Calculated properties

At the BEEF-vdW, on RPBE's structures level, a (112) slab of Y-Ti-Pt compound YTiPt6 in No. 123 shows an adsorption energy of CO by BEEF-vdW of -1.62 eV.
According to BEEF-vdW, on RPBE's structures, a (11-20) slab of ordered Hf0.125Zr0.875 in No. 187 (slab: large) has an adsorption energy of CO by BEEF-vdW of -3.14 eV.
At the BEEF-vdW, on RPBE's structures level, a (110) slab of Zr4BN2 in No. 91 (slab: large) shows an adsorption energy of CO by BEEF-vdW of -3.60 eV.
At the BEEF-vdW, on RPBE's structures level, a (10-10) slab of Nb-Au compound NbAu2 in No. 191 (slab: large) shows an adsorption energy of CO by BEEF-vdW of -2.01 eV.
At the BEEF-vdW, on RPBE's structures level, a (001) slab of hafnium nickel silicide (Hf3NiSi3) in No. 12 shows an adsorption energy of CO by BEEF-vdW of -1.44 eV.
At the BEEF-vdW, on RPBE's structures level, the (10-10) surface of AlB2-type TiB2 in P6/mmm (slab: large) shows an adsorption energy of CO by BEEF-vdW of -1.60 eV.
According to BEEF-vdW, on RPBE's structures, the (001) surface of W4B3 in C2/m has an adsorption energy of CO by BEEF-vdW of -1.93 eV.
According to BEEF-vdW, on RPBE's structures, a (001) slab of hafnium zirconium antimonide (HfZrSb) in No. 139 (slab: large) has an adsorption energy of CO by BEEF-vdW of -1.07 eV.
At the BEEF-vdW, on RPBE's structures level, the (010) surface of HfTa2C3 in Immm shows an adsorption energy of CO by BEEF-vdW of -0.73 eV.
According to BEEF-vdW, on RPBE's structures, a (10-1) slab of zirconium tantalum carbide (ZrTa5C6) in No. 12 has an adsorption energy of CO by BEEF-vdW of -0.78 eV.
At the BEEF-vdW, on RPBE's structures level, a (100) slab of Zr-Pd-Zn compound ZrPd6Zn in No. 123 shows an adsorption energy of CO by BEEF-vdW of -1.45 eV.
At the BEEF-vdW, on RPBE's structures level, a (001) slab of tantalum molybdenum nitride (TaMoN) in No. 129 shows an adsorption energy of CO by BEEF-vdW of -0.86 eV.
At the BEEF-vdW, on RPBE's structures level, the (110) surface of TiPt2 in Immm shows an adsorption energy of CO by BEEF-vdW of -1.27 eV.
At the BEEF-vdW, on RPBE's structures level, a (111) slab of tantalum vanadium carbide (Ta3V3C) in No. 227 shows an adsorption energy of CO by BEEF-vdW of -3.01 eV.
At the BEEF-vdW, on RPBE's structures level, a (10-10) slab of indium zirconium nitride (InZr3N2) in No. 194 shows an adsorption energy of CO by BEEF-vdW of -1.43 eV.
According to BEEF-vdW, on RPBE's structures, a (010) slab of zirconium tantalum carbide (ZrTa2C3) in No. 71 has an adsorption energy of CO by BEEF-vdW of -0.73 eV.